- defect stannite cadmium indium telluride: r²SCAN+rVV10 electron mass (in the ab plane) 0.13 m_e, electron mass (along c) 0.16 m_e; vs experiment: CdIn2Te4 (I-4): electron mass = 0.15 m_e (approximate, nearly independent of composition across the CdIn2Se4-CdIn2Te4 alloys, thermoelectric power)
- La2Co2AlC (Immm): DFT (r2SCAN) elastic constant (C11) 153 GPa, elastic constant (C12) 65.9 GPa, elastic constant (C13) 60.5 GPa, elastic constant (C22) 224 GPa, elastic constant (C23) 34.0 GPa, elastic constant (C33) 115 GPa
- PbAmF7 (P21): DFT (r2SCAN) electron density of states mass 0.87 m_e, effective density of conduction states at 300 K 2e+19 per cm³, distance to the next conduction band of its spin 0.09 eV, hole mass 35 m_e, hole density of states mass 15 m_e, effective density of valence states at 300 K 1.4e+21 per cm³
- Ag2MnTi2S6 (P-31m): r²SCAN + SOC magnetic anisotropy constant -0.081 MJ/m³, magnetic anisotropy energy -0.11 meV per magnetic atom